DFT results

r2SCAN predicts that CeNCl [No. 129] has a volume of 18.2 Å³ per atom. r²SCAN+rVV10 predicts that RbAuO [No. 139] has a volume of 23.3 Å³ per atom.